Computed values

amorphous InGaZnO4, O atom (neighbours Ga at 1.88 Å (which has 4 O), Ga at 1.97 Å (5 O), Zn at 2.05 Å (4 O), Zn at 2.07 Å (4 O)), defect-free, quenched sample 4, 1 eV broadening, energy scale calibrated to ZnO's measured peak / r²SCAN with half a core hole (remark: not checked against measurements; a learned potential made the glass) / O K-edge XAS peak cross-section (1st of 3 peaks) 1.58 Mb / maximum cross-section σ_max of O K-edge absorption peak 2 of 3 0.73 Mb / O K-edge absorption cross section at the 3rd of 3 peaks 0.54 Mb